Computed values

## rock salt hafnium nitride (Fm-3m), O atom occupying a N lattice site, on 1 of 16 sublattice sites
RPBE results
remark: doubtful: it includes the strain energy of another functional's geometry
substitution energy: -0.96 eV

## L12 Pt3Mn (Pm-3m), Cr atom occupying a Mn lattice site, on 1 of 8 sublattice sites
r²SCAN results
remark: doubtful: it includes the strain energy of another functional's geometry
substitution energy: 0.78 eV

## 3R-MoSe2 (R3m), P substituting for Se (site 1 of 2), under -0.75% of biaxial strain in the (0001) plane, 1 in 24
PET-OMat-S+D3(BJ) (machine-learned potential) results
substitution energy: 0.91 eV

## ZrTiO4 (zirconium titanate) (C2/m), vanadium atom occupying a Ti lattice site, on 1 of 6 sublattice sites
r²SCAN results
substitution energy: 2.25 eV